DFT results

| Formula | Symmetry | Method | Remark | Result |
|---|---|---|---|---|
| tetragonal Mo5Si3 | - | DFT-r2SCAN | not checked against measurements | fraction of the Fermi surface area on open sheets 45 %; relative Fermi surface area of closed hole-like pockets 39 %; closed electron pockets, proportion of FS area 16 % |
| LuPdAl | P-62m | DFT-r2SCAN | not checked against measurements; the lattice has imaginary phonons at 295 K in one or more functionals | fraction of the Fermi surface area on open sheets 77 %; relative Fermi surface area of closed hole-like pockets 16 %; closed electron pockets, proportion of FS area 6 % |
| HfNi2Si2 | I4/mmm | DFT-r2SCAN | not checked against measurements | fraction of the Fermi surface area on open sheets 91 %; relative Fermi surface area of closed hole-like pockets 9 % |
| L12 TiIr3 | Pm-3m | DFT-r2SCAN | not checked against measurements | fraction of the Fermi surface area on open sheets 39 %; relative Fermi surface area of closed hole-like pockets 46 %; closed electron pockets, proportion of FS area 13 % |